When an O atom (neighbours Ga at 1.84 Å (which has 4 O), In at 2.08 Å (5 O), In at 2.14 Å (5 O); 3.66 Å from the defect) at an O vacancy (charge +2; the missing O was bonded to 1 In and 2 Ga; nearest metals Ga at 1.7 Å, Ga at 1.8 Å, In at 2.1 Å, Ga at 2.9 Å and Ga at 3.2 Å) in amorphous In-Ga oxide (In:Ga = 1:1) is calculated with LAK with a full core hole on r2SCAN geometries (remark: such values missed their lab check; a learned potential made the glass; includes a lasting rearrangement of the glass), the shift in the O K-edge absorption threshold with respect to the same atom without the defect is 0.61 eV and the ΔE_centroid (O K-edge XAS, relative to the same atom without the defect) is -0.23 eV.

When an O atom (neighbours Zn at 1.84 Å (which has 3 O), Zn at 1.98 Å (4 O), Zn at 2.00 Å (4 O), Zn at 2.02 Å (4 O); 3.3 Å from the defect) at an O vacancy (charge +2; the missing O was bonded to 4 Zn; nearest metals Zn at 2.4 Å, Zn at 2.5 Å, Zn at 2.7 Å, Zn at 2.8 Å and Zn at 3.2 Å) in non-crystalline Ga-Zn oxide of metal composition Ga:Zn = 1:2 is calculated with r2SCAN with a full core hole (remark: such values missed their lab check; a learned potential made the glass), the shift in the O K-edge absorption threshold with respect to the same atom without the defect is -0.40 eV and the ΔE_centroid (O K-edge XAS, relative to the same atom without the defect) is 0.37 eV.

When an O atom (neighbours Ga at 1.85 Å (which has 4 O), In at 2.11 Å (5 O), In at 2.13 Å (5 O); 2.42 Å from the defect) at an O vacancy (charge +2; the missing O was bonded to 1 In, 1 Ga and 2 Zn; nearest metals Ga at 2.2 Å, In at 2.4 Å, Zn at 2.7 Å, Zn at 2.9 Å and Ga at 3.3 Å) in amorphous InGaZnO4 generated with a cooling rate of 270 K/ps is calculated with r2SCAN with half a core hole (remark: such values missed their lab check; a learned potential made the glass), the shift in the O K-edge absorption threshold with respect to the same atom without the defect is 0.38 eV and the ΔE_centroid (O K-edge XAS, relative to the same atom without the defect) is -0.59 eV.

We ran r2SCAN with half a core hole on an O atom (neighbours Ga at 1.85 Å (which has 4 O), Zn at 2.06 Å (3 O), In at 2.12 Å (5 O), Zn at 2.16 Å (4 O); 2.47 Å from the defect) at an O vacancy (charge 0; the missing O was bonded to 1 Ga and 2 Zn; nearest metals Ga at 1.4 Å, Zn at 1.5 Å, Zn at 2.1 Å, Zn at 3.1 Å and In at 3.5 Å) in amorphous In-Ga-Zn oxide (In:Ga:Zn = 2:1:3) (remark: such values missed their lab check; a learned potential made the glass) and found that its shift in the O K-edge absorption threshold with respect to the same atom without the defect is 0.03 eV and its ΔE_centroid (O K-edge XAS, relative to the same atom without the defect) is -0.14 eV.